First-principles data

PBE predicts that Ho2YNi9Zn6 (P6/mmm) has an E_form of -0.4 eV per atom.
LDA gives BP (P-6m2) (atoms initially in the WC-type arrangement) (remark: doubtful: it includes the strain energy of another functional's geometry) a ΔE relative to the WZ phase of 1258 meV per atom.
MACE-MPA-0 (machine-learned potential) gives NbZrTaO6 (P3m1) an E_form of -2.8 eV per atom.
HSE06@PBE predicts that MgPb2O3 (P4mm) has a theoretical band-gap energy of 2.7 eV.
PET-OMat-S+D3(BJ) (machine-learned potential) predicts that ordered Mg0.25Zn0.75O (I-42m) ((100) plane strained biaxially by +3%) has a minimum optical phonon frequency ω_min at the Γ point (imaginary modes negative) of 122.1 cm⁻¹.
MACE-MPA-0 (machine-learned potential) predicts that ordered CdSe0.2Te0.8 (R3m) ((0001) plane strained biaxially by -0.8%) has a mean atomic volume of 35 Å^3/atom.
PBEsol predicts that K2BiNbO6 (Pmm2) has a density of 5.740 g cm⁻³, a mean nearest-neighbour (NN) spacing of 2.147 Å, a unit-cell parameter a of 4.080 Å, a cell parameter along the b axis of 8.142 Å, a c of 4.146 Å and an average Bi-site bond length (6 nearest neighbors) of 2.080 Å.
r2SCAN gives FeCoNi2 (Pmmm) a net magnetic moment μ of 1.5 μ_B/atom.
PBEsol gives C5Si (P3m1) ((0001) plane strained biaxially by -0.75%) a static k value of 8.
PBE gives Li2Be2SiS (P4mm) (remark: without LO-TO splitting) a highest optical phonon frequency at Γ of 570 cm⁻¹.
PBEsol predicts that Ti2GeSi3 (Amm2) has a mean atomic volume of 14 Å^3/atom.
PBEsol gives Hf6CoBi2 (P-62m) a mean atomic volume of 21 Å^3/atom.